mTASK predicts that IrZrLiSi (space group F-43m) has a m$_h$* (harmonic average over directions) of 0.624 m₀.
PBEsol predicts that PtScP (space group F-43m) has a ΔH$_f$ of -1.14 eV/atom.
PBE0 predicts that InNaRb$_2$I$_4$ (space group P2/m) (+0.75% biaxial strain in the (100) plane) has a theoretical electronic band gap of 4.15 eV.
AM05 gives Ac$_4$N$_2$O$_3$ (space group C2/m) (remark: doubtful) a m$_h$* (harmonic average over directions) of 2.287 m₀.
PBEsol gives MgAuCaSi$_2$ (space group I-4m2) (remark: without LO-TO splitting) an ω$_{max}$(Γ) of 457 cm^-1.
AFQMC predicts that BAl$_3$N$_3$P (space group Amm2) has a cohesive energy E$_c$ of 5.411 eV/atom.
r2SCAN-L predicts that Ba2HgO2Cl2 (space group C2/m) has an electron band mass of 0.67 m₀.
HSE06 gives Ga6N2SbAs3 (space group P1) an electronic density of states near the Fermi level (within about 0.4 eV) of 0.028 states/eV per atom and an energy of mixing ΔE$_{mix}$ (reference states: Ga$_3$NAs$_2$ and Ga$_3$NSb$_2$, both in space group Imm2) of 17.02 meV per atom.